MgPb2SnSe4 in P2/m by BLYP => formation energy -0.7 eV per atom
CuAu-ordered Ga0.5Al0.5N, under 7.5 GPa pressure by r2SCAN+D3(BJ) => computed band gap 3.7 eV
MnNi5 in Cmmm by PBEsol => magnetic moment 1.0 μB per atom
zinc-blende mercury(II) telluride, under 4 GPa pressure by r2SCANh => computed band gap 0.2 eV; vs expt.: HgTe (zincblende, F-43m) at ambient pressure: band gap = 0.0 eV (298 K, zero-gap, direct)
InAl3N2As2 in Cm by PBEsol => formation energy -0.4 eV per atom
Sr3In4O9 in R3 by PBEsol => electron effective mass 0.28 electron masses
GaAl3P2Sb2 in R3m by PET-MAD-S 1.6 (machine-learned potential) => shear modulus (Hill average) 34.31 GPa, Young's modulus (Hill average) 86.75 GPa, elastic constant C11 108.7 GPa, elastic constant C12 37.39 GPa, elastic constant C13 32.78 GPa, elastic constant C33 129.2 GPa
MgSrPdAg in R3m by HSE06 => computed band gap 0.0 eV